Computed values

r2SCAN+U run on lutetium copper tantalum oxide (LuCu₆Ta₇O₂₂) (P2/c) finished: net magnetization = 0.00 μB per atom
r2SCAN+rVV10 run on InSi₂P (Pca2₁) finished: net magnetization = 0.00 μB per atom
r2SCAN+rVV10 run on TlPd2Se3 (P-3m1) finished: net magnetization = 0.00 μB per atom
HSE run on ordered LaGa₀.₅Al₀.₅O₃ (R3̄) finished: net magnetization = 0.00 μB per atom
r2SCAN+rVV10 run on KB₃S₅ (P1) finished: net magnetization = 0.00 μB per atom
optB88-vdW run on 1T-TiTe₂ (P3̄m1) finished: net magnetization = 0.00 μB per atom
r²SCAN run on yttrium iridium germanide (Y₂Ir₃Ge₅) (Ibam) finished: net magnetization = 0.00 μB per atom
r²SCAN run on BeGeB₂P₄ (I4̄) finished: net magnetization = 0.00 μB per atom
r²SCAN run on cesium palladium telluride (CsPdTe) (Pnma) finished: net magnetization = 0.00 μB per atom
r2SCAN+rVV10 run on magnesium mercury selenide (Mg₂HgSe₃) (Cc) finished: net magnetization = 0.00 μB per atom
r2SCANh run on BaSrAuSb (P4/nmm) finished: net magnetization = 0.00 μB per atom
r2SCAN+rVV10 run on intermetallic ScIr₂Ga (Fm3̄m) finished: net magnetization = 0.00 μB per atom
r2SCAN+rVV10 run on TlHg₃Cd₃SnAs₃Se₁₂ (P1) finished: net magnetization = 0.00 μB per atom
HSE06+D3 run on thorium telluride (ThTe₂) (R3̄m) finished: net magnetization = 0.00 μB per atom
r²SCAN run on strontium calcium germanide (Sr₃Ca₂Ge) (P4₁32) (remark: the magnetic order is undecided) finished: net magnetization = 0.17 μB per atom
r²SCAN run on intermetallic CaPb₅ (P4/mmm) finished: net magnetization = 0.00 μB per atom
r2SCANh run on ordered Mg₀.₅Cd₀.₅S (R3m) finished: net magnetization = 0.00 μB per atom
r²SCAN run on titanium manganese arsenide (TiMn₃As₄) (P6₃/mmc) (remark: the magnetic order is undecided) finished: net magnetization = 1.37 μB per atom
r²SCAN run on intermetallic LiNiGa₂ (Fm3̄m) finished: net magnetization = 0.00 μB per atom
r²SCAN run on manganese germanide (Mn₂Ge) (Pnma) finished: net magnetization = 0.00 μB per atom
r²SCAN run on ZnSb3O8 (P-421m) finished: net magnetization = 0.00 μB per atom
r2SCAN+rVV10 run on Po₃Se₄ (P3₁21) finished: net magnetization = 0.00 μB per atom
r2SCANh run on zinc tantalum oxide (ZnTa₂O₆) (R3) finished: net magnetization = 0.00 μB per atom
HSE run on SnAs (C2/m) finished: net magnetization = 0.00 μB per atom
r²SCAN run on LiAg3Sc4S8 (R-3m) finished: net magnetization = 0.00 μB per atom
r²SCAN run on calcium nickel sulfide (Ca₂NiS) (Cmcm) finished: net magnetization = 0.00 μB per atom
r2SCAN+rVV10 run on SrAgAs (P63/mmc) finished: net magnetization = 0.00 μB per atom
r²SCAN run on yttrium iron rhodium arsenide (YFe₃RhAs₁₂) (P2/c) finished: net magnetization = 0.00 μB per atom
r2SCAN+rVV10 run on dysprosium cadmium telluride (Dy₂CdTe₄) (Fd3̄m) (remark: 4f moments left out) finished: net magnetization = 0.00 μB per atom
r2SCAN+rVV10 run on Na₉RhSi₆O₁₈ (R3c) finished: net magnetization = 0.00 μB per atom
r2SCAN+rVV10 run on lutetium magnesium sulfide (LuMg₂S₃) (P3̄m1) finished: net magnetization = 0.00 μB per atom
r²SCAN run on sodium tin osmium fluoride (NaSn₃OsF₃) (R3m) finished: net magnetization = 0.00 μB per atom